formula	space group	case	method	longest center-to-vertex distance in the Nb coordination polyhedron [Å]	average lateral strain [%]
Nb3AsP2	Imm2	ε_[100] = -2%, uniaxial	GGA-PBE	2.628	0.734